Simulation summary

Q: What does harmonic transition-state theory on r²SCAN+rVV10//rev-vdW-DF2 give for CH₃CH₂CH* dissociation to CH₃CH₂C* + H* at the (111) surface of iridium (remark: the same calculation in rev-vdW-DF2 missed its lab check on barriers; the saddle is mainly another motion than the bond's breaking)?
A: The 200 °C forward rate constant, log10(k/s⁻¹) is 11.7, the 300 °C forward rate constant, log10(k/s⁻¹) is 11.9, the 400 °C forward rate constant, log10(k/s⁻¹) is 12.0 and the log10 k_b (s⁻¹ per site, unit coverages) at 300 °C is 2.1.

Task: estimate the harmonic transition-state theory on rev-vdW-DF2 result for the surface reaction MoO(CH₃)Cl₃(ads) + H(ads) → MoOCl₃(ads) + CH₄(ads) on Mo(111) (remark: this method missed its lab check on barriers; only an estimate, as no saddle converged; a reactant or product has no intact minimum; further bonds break past the saddle).
Answer: lg(k_f/s⁻¹) at 200 °C, site-normalised, unit coverages 11.3, lg(k_f/s⁻¹) at 300 °C, site-normalised, unit coverages 11.8 and lg(k_f/s⁻¹) at 400 °C, site-normalised, unit coverages 12.1

Q: What does harmonic transition-state theory on RPBE//rev-vdW-DF2 give for the elementary step CCHC(C)O* + * → CCHCO* + C* on Ru(101̄5)?
A: The 200 °C forward rate constant, log10(k/s⁻¹) is -0.7, the 300 °C forward rate constant, log10(k/s⁻¹) is 1.8, the 400 °C forward rate constant, log10(k/s⁻¹) is 3.4 and the log10 k_b (s⁻¹ per site, unit coverages) at 300 °C is 3.1.

Q: What does harmonic transition-state theory on rev-vdW-DF2 give for the surface step SiO(ads) → O(ads) + Si(ads) on Mo₃Si(110) with Si termination (remark: this method missed its lab check on barriers)?
A: The 200 °C forward rate constant, log10(k/s⁻¹) is 4.9, the 300 °C forward rate constant, log10(k/s⁻¹) is 6.2, the 400 °C forward rate constant, log10(k/s⁻¹) is 7.1, the log10 k_b (s⁻¹ per site, unit coverages) at 300 °C is 7.7 and the log10 of the reactive sticking coefficient at 300 °C is 0.0.

Q: What does harmonic transition-state theory on optB88-vdW//rev-vdW-DF2 give for the H*-assisted removal of one ligand from Rh(acac)2* as Hacac* to leave Rh(acac)* on Rh(111) (Hacac: acetylacetone (enol), acac: acetylacetonate) (remark: the same calculation in rev-vdW-DF2 missed its lab check on barriers; only an estimate, as no saddle converged)?
A: The lg(k_f/s⁻¹) at 200 °C, site-normalised, unit coverages is -2.6, the lg(k_f/s⁻¹) at 300 °C, site-normalised, unit coverages is 0.6, the lg(k_f/s⁻¹) at 400 °C, site-normalised, unit coverages is 2.8 and the log10 k_b (s⁻¹ per site, unit coverages) at 300 °C is 7.7.

Q: What does harmonic transition-state theory on optB88-vdW//rev-vdW-DF2 give for the fragmentation of surface-bound [Al(CH₃CH(CH₂)CH₃)2(acac)] into Al(CH₃CH(CH₂)CH₃)2 and acac adsorbates on the aluminum/nickel-terminated (110) facet of NiAl (acac: acetylacetonate) (remark: the same calculation in rev-vdW-DF2 missed its lab check on barriers; only an estimate, as no saddle converged)?
A: The 200 °C forward rate constant, log10(k/s⁻¹) is 4.0, the 300 °C forward rate constant, log10(k/s⁻¹) is 5.9, the 400 °C forward rate constant, log10(k/s⁻¹) is 7.3, the log10 k_b (s⁻¹ per site, unit coverages) at 300 °C is 4.7 and the log10 of the reactive sticking coefficient at 300 °C is -4.0.

Q: What does harmonic transition-state theory on r²SCAN+rVV10//rev-vdW-DF2 give for the reaction SiH3F* → SiH2F* + H* on Si/Ti-terminated C54-TiSi2(131) (axes a < b < c) (remark: the same calculation in rev-vdW-DF2 missed its lab check on barriers)?
A: The 200 °C forward rate constant, log10(k/s⁻¹) is 12.5, the 300 °C forward rate constant, log10(k/s⁻¹) is 12.6, the 400 °C forward rate constant, log10(k/s⁻¹) is 12.7, the log10 k_b (s⁻¹ per site, unit coverages) at 300 °C is 7.3 and the log10 of the reactive sticking coefficient at 300 °C is 0.0.

Q: What does harmonic transition-state theory on optB88-vdW//rev-vdW-DF2 give for cleavage of hydrogen from surface-bound CH₃OH, with CH₂OH and H both staying adsorbed, on θ-CuAl₂(001) terminated by aluminum (remark: the same calculation in rev-vdW-DF2 missed its lab check on barriers)?
A: The 200 °C forward rate constant, log10(k/s⁻¹) is -3.5, the 300 °C forward rate constant, log10(k/s⁻¹) is -0.8, the 400 °C forward rate constant, log10(k/s⁻¹) is 1.1, the log10 k_b (s⁻¹ per site, unit coverages) at 300 °C is 0.5 and the log10 of the reactive sticking coefficient at 300 °C is -10.3.

Task: estimate the harmonic transition-state theory on RPBE//rev-vdW-DF2 result for the reaction cyclo[C(CH2CH3)(SiCl3)CHCHCHCH]* → cyclo[C(CH2CH3)(SiCl2)CHCHCHCH]* + Cl* on Si-terminated NiSi2(111) (remark: the reactant is unbound in this method, so this means little).
Answer: 200 °C forward rate constant, log10(k/s⁻¹) -1.3, 300 °C forward rate constant, log10(k/s⁻¹) 1.3 and 400 °C forward rate constant, log10(k/s⁻¹) 3.1

Q: What does harmonic transition-state theory on rev-vdW-DF2 give for HCO(a) → CH(a) + O(a) on RhAl(110)-Al/Rh (remark: this method missed its lab check on barriers)?
A: The 200 °C forward rate constant, log10(k/s⁻¹) is 1.9, the 300 °C forward rate constant, log10(k/s⁻¹) is 3.8, the 400 °C forward rate constant, log10(k/s⁻¹) is 5.1 and the log10 k_b (s⁻¹ per site, unit coverages) at 300 °C is 2.0.

Q: What does harmonic transition-state theory on r²SCAN+rVV10//rev-vdW-DF2 give for cleavage of Al(CH₃)I₂* into AlI₂* and CH₃* on γ-TiAl(110) terminated by Al (remark: the same calculation in rev-vdW-DF2 missed its lab check on barriers; the slab's lower magnetic state isn't used)?
A: The 200 °C forward rate constant, log10(k/s⁻¹) is 9.4, the 300 °C forward rate constant, log10(k/s⁻¹) is 9.9, the 400 °C forward rate constant, log10(k/s⁻¹) is 10.2, the log10 k_b (s⁻¹ per site, unit coverages) at 300 °C is 11.2 and the log10 of the reactive sticking coefficient at 300 °C is 0.0.

Task: estimate the harmonic transition-state theory on optB88-vdW//rev-vdW-DF2 result for MoON* → MoO* + N* on the Mo/N-terminated β-Mo₂N(001) surface (remark: the same calculation in rev-vdW-DF2 missed its lab check on barriers).
Answer: 200 °C forward rate constant, log10(k/s⁻¹) 1.4, 300 °C forward rate constant, log10(k/s⁻¹) 3.5, 400 °C forward rate constant, log10(k/s⁻¹) 4.9 and log10 k_b (s⁻¹ per site, unit coverages) at 300 °C 5.7

Task: estimate the harmonic transition-state theory on rev-vdW-DF2 result for the elementary step NH₃* + Cl* → NH₂* + HCl* on Co/Si-terminated CoSi₂(110) (remark: this method missed its lab check on barriers).
Answer: lg(k_f/s⁻¹) at 200 °C, site-normalised, unit coverages 0.8, lg(k_f/s⁻¹) at 300 °C, site-normalised, unit coverages 2.8, lg(k_f/s⁻¹) at 400 °C, site-normalised, unit coverages 4.3 and log10 k_b (s⁻¹ per site, unit coverages) at 300 °C 8.5

Q: What does harmonic transition-state theory on rev-vdW-DF2 give for the reaction SiH3SiH2SiH2* → SiH3SiH2* + SiH2* on Co/Si-terminated CoSi(100) (remark: this method missed its lab check on barriers; an adsorbate has partly split; only an estimate, as no saddle converged)?
A: The 200 °C forward rate constant, log10(k/s⁻¹) is 6.9, the 300 °C forward rate constant, log10(k/s⁻¹) is 8.0 and the 400 °C forward rate constant, log10(k/s⁻¹) is 8.8.

Q: What does harmonic transition-state theory on RPBE//rev-vdW-DF2 give for adsorbed NH₃ + adsorbed F → adsorbed NH₂ + adsorbed HF on Al-terminated Al₃Ta(110) (remark: a lower minimum lies just before the saddle)?
A: The lg(k_f/s⁻¹) at 200 °C, site-normalised, unit coverages is -1.4, the lg(k_f/s⁻¹) at 300 °C, site-normalised, unit coverages is 1.0 and the lg(k_f/s⁻¹) at 400 °C, site-normalised, unit coverages is 2.7.

Q: What does harmonic transition-state theory on rev-vdW-DF2 give for CH₃CHCHC* dissociation to CH₃CCHC* + H* at the (0001) surface of cobalt (remark: this method missed its lab check on barriers)?
A: The 200 °C forward rate constant, log10(k/s⁻¹) is 9.9, the 300 °C forward rate constant, log10(k/s⁻¹) is 10.5, the 400 °C forward rate constant, log10(k/s⁻¹) is 10.9 and the log10 k_b (s⁻¹ per site, unit coverages) at 300 °C is 9.0.

Q: What does harmonic transition-state theory on RPBE//rev-vdW-DF2 give for the elementary step SiH₂OH* + * → SiH₂* + OH* on tetragonal MoSi₂(112) with Si termination?
A: The 200 °C forward rate constant, log10(k/s⁻¹) is 12.2, the 300 °C forward rate constant, log10(k/s⁻¹) is 12.4, the 400 °C forward rate constant, log10(k/s⁻¹) is 12.4 and the log10 k_b (s⁻¹ per site, unit coverages) at 300 °C is 7.2.

Q: What does harmonic transition-state theory on RPBE//rev-vdW-DF2 give for Pt(CH₃)* + H* → Pt* + CH₄* on Pt(111) (remark: the saddle is only one stage's, and another may be higher; DFT didn't follow the whole path)?
A: The lg(k_f/s⁻¹) at 200 °C, site-normalised, unit coverages is 9.1, the lg(k_f/s⁻¹) at 300 °C, site-normalised, unit coverages is 9.8, the lg(k_f/s⁻¹) at 400 °C, site-normalised, unit coverages is 10.4 and the log10 k_b (s⁻¹ per site, unit coverages) at 300 °C is 10.6.

Task: estimate the harmonic transition-state theory on rev-vdW-DF2 result for the reaction SiHBr2* → SiHBr* + Br* on Si-terminated TiSi(210) (axes b < c < a) (remark: this method missed its lab check on barriers).
Answer: 200 °C forward rate constant, log10(k/s⁻¹) 11.8, 300 °C forward rate constant, log10(k/s⁻¹) 12.0, 400 °C forward rate constant, log10(k/s⁻¹) 12.1 and log10 k_b (s⁻¹ per site, unit coverages) at 300 °C 10.9

Q: What does harmonic transition-state theory on optB88-vdW//rev-vdW-DF2 give for SiH₂OC(CH₃)(CHC(CH₃)(O))* → acac* + SiH₂* on the Ru/Si-terminated (110) surface of CsCl-type RuSi (acac: acetylacetonate) (remark: the same calculation in rev-vdW-DF2 missed its lab check on barriers)?
A: The 200 °C forward rate constant, log10(k/s⁻¹) is 3.2, the 300 °C forward rate constant, log10(k/s⁻¹) is 5.1, the 400 °C forward rate constant, log10(k/s⁻¹) is 6.4 and the log10 k_b (s⁻¹ per site, unit coverages) at 300 °C is 9.1.

Q: What does harmonic transition-state theory on RPBE//rev-vdW-DF2 give for the reaction TiCp(NH)* → Ti(Cp)* + NH* on N/Ti-terminated TiN(100) (remark: the saddle has no imaginary mode on a rigid slab)?
A: The 200 °C forward rate constant, log10(k/s⁻¹) is -10.4, the 300 °C forward rate constant, log10(k/s⁻¹) is -6.3, the 400 °C forward rate constant, log10(k/s⁻¹) is -3.4 and the log10 k_b (s⁻¹ per site, unit coverages) at 300 °C is 8.9.

Task: estimate the harmonic transition-state theory on optB88-vdW//rev-vdW-DF2 result for the reaction SiF2N(CH3)2* → SiFN(CH3)2* + F* on Ni-terminated δ-Ni2Si(100) (axes b < a < c) (remark: the same calculation in rev-vdW-DF2 missed its lab check on barriers).
Answer: 200 °C forward rate constant, log10(k/s⁻¹) 1.5, 300 °C forward rate constant, log10(k/s⁻¹) 3.4, 400 °C forward rate constant, log10(k/s⁻¹) 4.8 and log10 k_b (s⁻¹ per site, unit coverages) at 300 °C 9.6

Task: estimate the harmonic transition-state theory on optB88-vdW//rev-vdW-DF2 result for SiH₃F* → SiH₂F* + H* on the Si-terminated tetragonal WSi₂(112) surface (remark: the same calculation in rev-vdW-DF2 missed its lab check on barriers).
Answer: 200 °C forward rate constant, log10(k/s⁻¹) 8.4, 300 °C forward rate constant, log10(k/s⁻¹) 8.9, 400 °C forward rate constant, log10(k/s⁻¹) 9.3, log10 k_b (s⁻¹ per site, unit coverages) at 300 °C 0.2 and log10 of the reactive sticking coefficient at 300 °C -3.3

Q: What does harmonic transition-state theory on rev-vdW-DF2 give for CH₂CHCH₂* ⟶ CH₂CCH₂* + H* at the Si-terminated (011) facet of RhSi (MnP structure type, lattice constants b < a < c) (remark: this method missed its lab check on barriers)?
A: The 200 °C forward rate constant, log10(k/s⁻¹) is 1.0, the 300 °C forward rate constant, log10(k/s⁻¹) is 3.0, the 400 °C forward rate constant, log10(k/s⁻¹) is 4.5 and the log10 k_b (s⁻¹ per site, unit coverages) at 300 °C is 6.6.

Task: estimate the harmonic transition-state theory on rev-vdW-DF2 result for the RuCl(CO)₃* + AlH₃Cl* → RuHCl(CO)₃* + AlH₂Cl* step on the (100) surface of RuAl with Al termination (remark: this method missed its lab check on barriers; only an estimate, as no saddle converged).
Answer: lg(k_f/s⁻¹) at 200 °C, site-normalised, unit coverages 3.0, lg(k_f/s⁻¹) at 300 °C, site-normalised, unit coverages 5.1, lg(k_f/s⁻¹) at 400 °C, site-normalised, unit coverages 6.6 and log10 k_b (s⁻¹ per site, unit coverages) at 300 °C 9.6

Task: estimate the harmonic transition-state theory on rev-vdW-DF2 result for the reaction CH3CH2CH2C* → CH3CH2CHC* + H* on Al/Ir-terminated IrAl(110) (remark: this method missed its lab check on barriers).
Answer: 200 °C forward rate constant, log10(k/s⁻¹) 6.4, 300 °C forward rate constant, log10(k/s⁻¹) 7.5, 400 °C forward rate constant, log10(k/s⁻¹) 8.2 and log10 k_b (s⁻¹ per site, unit coverages) at 300 °C 4.8

Task: estimate the harmonic transition-state theory on rev-vdW-DF2 result for the conversion of adsorbed Al(CH₃)₂Cl and adsorbed CoCl₂ into adsorbed Al(CH₃)₂Cl₂ and adsorbed CoCl on Al/Co-terminated CoAl(110) (remark: this method missed its lab check on barriers; close to its periodic image, so may depend on the cell's size; only an estimate, as no saddle converged).
Answer: lg(k_f/s⁻¹) at 200 °C, site-normalised, unit coverages 9.6, lg(k_f/s⁻¹) at 300 °C, site-normalised, unit coverages 10.0 and lg(k_f/s⁻¹) at 400 °C, site-normalised, unit coverages 10.4

Q: What does harmonic transition-state theory on RPBE//rev-vdW-DF2 give for the reaction CH3CH2CH2C* → CH3CH2CHC* + H* on Si-terminated ZrSi2(021) (axes c < a < b)?
A: The 200 °C forward rate constant, log10(k/s⁻¹) is 3.1, the 300 °C forward rate constant, log10(k/s⁻¹) is 4.7, the 400 °C forward rate constant, log10(k/s⁻¹) is 5.9 and the log10 k_b (s⁻¹ per site, unit coverages) at 300 °C is 6.9.

Task: estimate the harmonic transition-state theory on RPBE//rev-vdW-DF2 result for the reaction SiOC(CH3)(CHC(CH3)(O))* → acac* + Si* on Si-terminated IrSi(011) (axes b < a < c) (acac: acetylacetonate).
Answer: 200 °C forward rate constant, log10(k/s⁻¹) 8.6, 300 °C forward rate constant, log10(k/s⁻¹) 9.4, 400 °C forward rate constant, log10(k/s⁻¹) 9.9 and log10 k_b (s⁻¹ per site, unit coverages) at 300 °C 13.1

Task: estimate the harmonic transition-state theory on r²SCAN+rVV10//rev-vdW-DF2 result for Al–I scission on Al/Sc-terminated Al₃Sc(111) (*Al(N(CH₃)₂)I → *Al(N(CH₃)₂) + *I) (remark: the same calculation in rev-vdW-DF2 missed its lab check on barriers).
Answer: 200 °C forward rate constant, log10(k/s⁻¹) 10.7, 300 °C forward rate constant, log10(k/s⁻¹) 11.3, 400 °C forward rate constant, log10(k/s⁻¹) 11.7 and log10 k_b (s⁻¹ per site, unit coverages) at 300 °C 10.1

Task: estimate the harmonic transition-state theory on rev-vdW-DF2 result for the reaction CH2N* → CH2* + N* on Ni/Si-terminated NiSi(111) (remark: this method missed its lab check on barriers).
Answer: 200 °C forward rate constant, log10(k/s⁻¹) -2.1, 300 °C forward rate constant, log10(k/s⁻¹) 0.7, 400 °C forward rate constant, log10(k/s⁻¹) 2.7 and log10 k_b (s⁻¹ per site, unit coverages) at 300 °C -0.6